Calculated properties

In6N5P (space group Cm) was studied in GFN1-xTB (tight binding), where its lowest optical phonon at the zone centre (negative if imaginary) equals 39.85 cm⁻¹.

Within PBE, AsGaInSb (space group R3m, no. 160) (at 4 GPa) is found to have a lowest optical phonon at the zone centre (negative if imaginary) of 37.39 cm⁻¹.

Within SevenNet-0 (machine-learned potential), AuYSe2 (space group P3m1) (remark: doubtful: it relaxed to a cell whose proportions differ from the given one's by over 8%) is found to have a lowest optical phonon at the zone centre (negative if imaginary) of 46.81 cm⁻¹.

Within CHGNet 0.3.0 (machine-learned potential), F6FeMnNa2 (space group C2/m, no. 12) (remark: not the ground state) is found to have a lowest optical phonon at the zone centre (negative if imaginary) of 40.95 cm⁻¹.

ReS4Sn (space group P-6m2, no. 187) was studied in vdW-DF-C09, where its lowest optical phonon at the zone centre (negative if imaginary) equals 38.52 cm⁻¹.

Within r2SCAN, AsSb3Se3 (space group R3m, no. 160) is found to have a lowest optical phonon at the zone centre (negative if imaginary) of 34.13 cm⁻¹.

Within BLYP, AlGaN2 (space group P3m1, no. 156) (-3% biaxial strain in the (11-20) plane) is found to have a lowest optical phonon at the zone centre (negative if imaginary) of 181.3 cm⁻¹.

GaInSe2 (space group R3m, no. 160) was studied in PBE+D3, where its lowest optical phonon at the zone centre (negative if imaginary) equals 42.43 cm⁻¹.